First-principles data

compound & space group & case & method & remark & result \\
\hline
cubic Mo & Im-3m & cleavage through a sheet of Bi on Mo sites in the (100) plane, Γ_Bi = 2.52 nm⁻² (1 per 4 primitive 2D cells), cell charge q = 0, cleaved between atomic planes spaced by 1.58 Å & r²SCAN & this method missed its lab check; r2SCAN probably overstates the clean faces' magnetism & change in relaxed cleavage energy per bismuth atom (energy of segregation from the crystal to the cleaved surface, negative means embrittlement) -4.50 eV; relative change in relaxed work of separation with respect to the pure crystal -26.7 % \\
MgCp2 adsorbed on bare GaN(10-10) & - & molecular adsorption, coverage 1.01 nm⁻² & ωB97M-V//r²SCAN+rVV10 & not checked against measurements; partly dissociated, with a bond stretched by over 18% & energy of adsorption, negative when adsorption is favorable -3.15 eV \\
bare m-ZrO₂(-111) surface & - & Cl atom (bonded to Cl, and to Zr of the surface) of intact adsorbed Cl2, coverage = 0.75/nm2 & r²SCAN+rVV10 & at best metastable, as a reacted form is lower & bonded Cl–Cl distance 2.07 angstrom; interatomic distance of the Cl-Zr bond (adsorbate to substrate) 2.68 angstrom; height relative to the topmost heavy atom of the surface before adsorption 1.2 angstrom \\
Ru/Si-terminated CsCl-type RuSi(110) precovered with 14.4 Si per nm², with SiH₂I₂ adsorbed & - & surface cell area 0.97 nm² & r²SCAN+rVV10//rev-vdW-DF2 & the same calculation in rev-vdW-DF2 missed its lab check on clean surfaces & E_ad (negative = bound) -0.54 eV \\
(101)-oriented alpha-cristobalite SiO₂ with 4.9 Q3 Si-OH surface sites per nm² & - & band of the bend of OH bonded to Ga and Si (one mode per cell) at the reacting site after the step O-SiMe3* + GaMe3 → O-GaMe2* + SiMe4 (earlier: SiMe3(NMe2) binds at O-H and loses NMe2 as HNMe2), cell area 1.6 nm² & r²SCAN+rVV10 & not checked against measurements; the product may have lower forms & infrared band strength per cell for out-of-plane polarisation 77 km/mol \\
P-doped GaAs (F-43m, 6.25% of As sites substituted, 1.4×10²¹ cm⁻³) & - & periodically doped with neutral impurities, r2SCAN cell parameters from before doping, excluding SOC & HSE06 on r²SCAN geometries & not checked against measurements & impurity scattering potential for electrons (rms matrix element times cell volume) at q = 1.11 Å⁻¹ and 0.41 eV from the conduction band edge 2 eV Å³ \\
a-InZnO (In:Zn = 1:5) & - & O atom (bonded to 1 In and 3 Zn; 2.99 Å from the defect) at interstitial H (charge +1; as a hydroxyl; nearest metals Zn at 2.3 Å, Zn at 2.3 Å, Zn at 2.6 Å, Zn at 2.6 Å and Zn at 2.7 Å) & LAK on r²SCAN geometries & such values missed their lab check; a learned potential made the glass & ¹⁷O NMR quadrupolar coupling parameter C_Q -1.48 MHz \\
wurtzite BeO & P63mc & B on Be's site next to Li on Be's site, in its lowest form at each charge & DD-r²SCAN & not checked against measurements & (+1/0) CTL above the VBM 1.44 eV; rate of change with pressure of E_T − E_V for the (+1/0) level -8 meV/GPa; ∂(E_CBM − ε(+1/0))/∂P 59 meV/GPa \\
polar Pca2₁ Hf₀.₅Zr₀.₅O₂ with cation-site fractions of 6.25% Sr and 12.5% Nb & - & fully relaxed, single Hf₁₃Zr₁₃Nb₄Sr₂O₆₄ SQS & r²SCAN+rVV10 & - & mean Bader net atomic charge on niobium 2.87 e; mean Bader net atomic charge on hafnium 2.73 e; mean Bader net atomic charge on zirconium 2.69 e; mean Bader net atomic charge on strontium 1.59 e; mean Bader net atomic charge on oxygen -1.33 e \\
Si(110):H (one H per top Si atom) after 0.8 nm⁻² of the H is displaced by I & - & reaction H(surface) + HI(g) → I(surface) + H2(g), 1.25 nm² surface cell & r²SCAN+rVV10 & this method missed its lab check on metals & integral reaction energy at this coverage, averaged from zero coverage -0.89 eV \\
magnesium- and germanium-codoped wurtzite AlN, with 4.17% and 4.17% of cation sites occupied, respectively & - & stress-free, single Al₄₄Mg₂Ge₂N₄₈ special quasirandom structure, lowest-barrier path found without constraints for polarization reversal in 48 formula units & GGA-PBEsol & not checked against measurements & activation barrier for ferroelectric switching 88.8 meV per formula unit \\
gaseous BBr3(thf) & - & name: tribromo(tetrahydrofuran)boron & binary-encounter-Bethe (BEB) theory on Hartree-Fock orbitals with an ωB97M-V threshold & this method missed its lab check & maximum of the total ionization cross section σ_ion(E) for electron collisions 24.3 Å² \\
a-InGaO (In:Ga = 2:1) & - & O atom (neighbours In at 2.11 Å (which has 5 O), In at 2.12 Å (6 O), In at 2.29 Å (5 O), In at 2.57 Å (6 O); 2.57 Å from the defect) at an O vacancy (charge 0; the missing O was bonded to 3 In; nearest metals In at 1.6 Å, In at 1.9 Å, In at 2.3 Å, In at 3.3 Å and In at 3.5 Å) & r²SCAN & not checked against measurements; a learned potential made the glass; with the core hole its sign may differ & initial-state contribution to the O 1s binding energy shift from the average over O atoms in the defect-free film 0.43 eV; O 1s binding energy shift without final-state effects, relative to the same atom in the absence of the defect 0.37 eV \\
amorphous SnO2 & - & one H2 molecule, at one cell's bottleneck, in a ring of 4 Sn and 4 O atoms, centred 1.57 Å from the nearest atom of the undisturbed glass, closest contact H to O 1.82 Å & rev-vdW-DF2 on r²SCAN+rVV10 geometries & not checked against measurements; a learned potential made the glass; bonds of the glass change; for the intact gas, which may also react with the glass & overall permeation barrier along the optimal minimum-energy path (MEP) through the glass, referenced to the isolated gas species 2.04 eV; diffusion barrier (highest point on the lowest-barrier path through the glass, relative to the lowest-energy site) 1.57 eV \\
atomic H adsorbed on Co/Si-terminated CoSi(100) precovered with 10.2 H per nm² & - & 1.56 nm² cell & optB88-vdW//rev-vdW-DF2 & the same calculation in rev-vdW-DF2 missed its lab check on clean surfaces & formation energy E_f with respect to gaseous H₂ 0.05 eV \\
cubic NiAl & Pm-3m & kink in the step along [1-11] on the (110) surface, non-reconstructed vicinal (6 5 -2), kinks 8.3 Å apart, terraces 7.7 Å wide, Al-poor kink (ΔN_Al = −0.5 vs. crystal plus terraces), Ni site with CN = 8 (cutoff 2.98 Å) & GGA-PBEsol & - & displacement Δz from the ideal bulk site along the outward normal of the vicinal surface -0.22 angstrom; mean bond strain with respect to the bulk crystal -3.8 %; ε_d − E_F (occupied states only) -1.78 eV \\
bare Si(001)-(2×1) surface, biaxial strain +3.0% & - & reaction N (adatom) + Si (top layer) → N (top layer) + Si (adatom) (incorporation of an adatom), 2.51 nm² surface cell & RPBE//r²SCAN+rVV10 & not checked against measurements; a bare dimer is flat rather than buckled in some state; its electronic state is in doubt; on this stretched face a flat dimer may be lower & energy change on incorporation (negative if favorable) 0.26 eV \\
RuAl & Pm-3m & interstitial Br, under 1 bar of Br2, if no compound forms & RPBE on rescaled r²SCAN geometries & not checked against measurements; the small cell strains the interstitial, raising its energy & log₁₀ c_eq (dissolved Br atoms per host atom, T = 100 °C) -99.7; log₁₀ c_eq (dissolved Br atoms per host atom, T = 400 °C) -57.6; log₁₀ c_eq (dissolved Br atoms per host atom, T = 800 °C) -37.9 \\
the aqueous equilibrium [Rh(H2O)6]³⁺ + NO3⁻ ⇌ [Rh(NO3)(H2O)5]²⁺ + H2O & - & ligand, in any protonation state: nitrate & ωB97M-V/SMD//B3LYP-D4 with 12 explicit outer waters plus a DLPNO-CCSD(T) correction found without them & the same calculation in ωB97M-V/SMD missed its lab check; the method's mean absolute error on like measurements is 2.3 log units & log10 of the association constant at 25 °C 3.2 \\
4H-SiC & - & B_{Si}, at the 2b Wyckoff position with 4 C nearest neighbours, average distance 1.89 Å & r²SCAN & - & unpaired-electron count n_unp at a net charge of 0 1; unpaired-electron count n_unp at a net charge of -1 0.0 \\
α-Al₂O₃ & R-3c & v_{O}–Ca_{Al} complex, charge 0, spin 1/2, about C1 symmetry, nucleus: Al with 5 O at 1.83 to 1.96 Å, with the most spin & DD-PBE0 on HSE06 geometries & the sign means little, as η is near 1 & e²qQ/h of ²⁷Al 2.96 MHz \\
β-Ga2O3 & C2/m & In on Ga's site next to Mg on Ga's site, charge +1, spin 1, on the Ga site with 6 O at a mean 2.00 Å and the Ga site with 6 O at a mean 2.00 Å, about C1 symmetry, nucleus: O with 2 Ga at 1.91 to 2.10 Å and 1 Mg at 2.12 Å, 3.17 Å from the atom with the most spin & HSE06 & - & p contribution to the site's PAW-sphere spin magnetisation 0.695 electrons \\
Ge(100)-(2×1), with one H on each dimer atom & - & etch step (*Ge)2(*GeH)Ge• + CH3F(g) → (*Ge)2(*GeH)GeF + CH3(g) (the dangling bond taking F from CH3F), 1.28 nm² cell & RPBE//r²SCAN+rVV10 & r2SCAN+rVV10 missed its lab check on barriers; semilocal DFT tends to lower or remove radicals' barriers & intrinsic activation barrier (referenced to the adsorbed reactants) 0.82 eV; E_TS (relative to separated reactants) 0.96 eV; E_a,rev (from adsorbed products) 0.58 eV; overall energy barrier (largest increase from any state to a subsequent one, including desorption) 0.96 eV \\
surface reaction CHCCHCHO_ads → CHCCHCO_ads + H_ads on single-crystal Rh(100) & - & - & optB88-vdW//rev-vdW-DF2 & the same calculation in rev-vdW-DF2 missed its lab check & forward activation barrier from the adsorbed reactant 0.67 eV \\
amorphous mixed oxide of indium, gallium and zinc in the atomic proportions 1:1:2 & - & Zn atom (neighbours O at 1.87, 1.87 and 1.92 Å; nearest metal Zn at 2.83 Å; 2.45 Å from the defect) at an O vacancy (charge +2; the missing O was bonded to 2 In, 1 Ga and 1 Zn; nearest metals In at 2.3 Å, Zn at 2.5 Å, Ga at 2.8 Å, In at 2.8 Å and Ga at 3.0 Å) & r²SCAN & not checked against measurements; a learned potential made the glass; without the cell's charged background, about 0.2 eV higher per unit of positive charge; with the core hole its sign may differ & initial-state contribution to the Zn 1s binding energy shift from the average over Zn atoms in the defect-free film 1.21 eV; Zn 1s binding energy shift without final-state effects, relative to the same atom in the absence of the defect 0.82 eV \\
Si DB (three Si back bonds) with the DB atom replaced by B near the HfO₂/Si(001) interface & - & 0.7 Å inside the Si from interface 2, where its bottom (001) surface meets HfO₂ & HSE06 & one site in one model; this method missed its lab check & A_iso(11B) of the atom with the highest spin population, q = -1 51.3 MHz \\
first transition state in the aqueous oxidation of the Si-Si bond of SiF3-Si(SiH3)(GeH3)2 (a cluster model of SiGe) by peracetic acid & - & 3 further explicit waters, etchant at 1 mol/L, multistep oxidation; at this point: Si-O forms and H transfer & B3LYP-D4/C-PCM & - & Si–Si distance to the leaving group 2.331 angstrom; imaginary frequency magnitude 255 1/cm; d(Si–O) of the forming bond 2.104 angstrom; angle of the bond being formed to the leaving-group bond 90 ° \\
β-Si3N4(0001) with 6.0 F and 6.0 NH per nm², after replacing 1.3 N per nm² by 3 F each & - & reaction N(surface) + 3 HF(g) → 3 F(surface) + NH3(g), 1.50 nm² cell & HSE06//r²SCAN+rVV10 & not checked against measurements; a rebuilt layer, which a real surface needn't reach & integral reaction energy at this coverage, averaged from zero coverage -2.26 eV; mean differential reaction energy over the coverage step from 0.7 per nm² to this coverage -2.27 eV \\
luzonite Ga₃AlAs₄ & P-43m & Clᵢ, ordered phase of the alloy & G0W0 from r²SCAN + r²SCAN relaxation energies & a lower state may be missing; not converged with the cell's size; not checked against measurements & (+1/-1) CTL above the VBM 1.05 eV \\
gas-phase reaction Mo(N(CH3)2)4 + cyclo[NHSiH2NHSiH2] → Mo(NHSiH2NHSiH2N(CH3)2)(N(CH3)2)3 & - & second reactant: a molecular model of a silazane ring of two Si; surface modeled: silicon nitride & transition-state theory with Eckart tunneling on r²SCAN-D4//ωB97X-D3(BJ) & not checked against measurements; a structure keeps a stray imaginary mode; part of the path wasn't followed, so the barrier may be higher; one step's saddle wasn't found in DFT; overstated, as the saddle lies below the reactants & log10 of the high-pressure-limit rate constant (cm³ molecule⁻¹ s⁻¹) at 100 °C -16.4; log10 of the high-pressure-limit rate constant (cm³ molecule⁻¹ s⁻¹) at 200 °C -16.2; log10 of the high-pressure-limit rate constant (cm³ molecule⁻¹ s⁻¹) at 300 °C -16.1; log10 of the high-pressure-limit rate constant (cm³ molecule⁻¹ s⁻¹) at 400 °C -15.9 \\
a-GaZnO (Ga:Zn = 2:1) & - & O atom (bonded to 3 Ga; 2.99 Å from the defect) at an O vacancy (charge 0; the missing O was bonded to 2 Ga and 1 Zn; nearest metals Ga at 1.5 Å, Ga at 1.6 Å, Zn at 2.4 Å, Zn at 3.1 Å and Ga at 3.2 Å) & HSE06 on r²SCAN geometries & such values missed their lab check; a learned potential made the glass & ¹⁷O NMR quadrupolar coupling parameter C_Q 4.70 MHz \\
amorphous In-Zn oxide (In:Zn = 1:3) & - & O atom (bonded to 2 In and 2 Zn; 2.57 Å from the defect) at an O vacancy holding one H (charge -1; as H on metal; the missing O was bonded to 1 In and 3 Zn; nearest metals In at 1.7 Å, Zn at 1.9 Å, Zn at 2.0 Å, Zn at 2.2 Å and Zn at 3.1 Å) & HSE06 on r²SCAN geometries & such values missed their lab check; a learned potential made the glass; it may ionize in a larger cell; metals trap two of the electrons, and in HSE06 such forms are almost never as stable as charge +1 & ¹⁷O NMR quadrupolar coupling parameter C_Q 3.03 MHz \\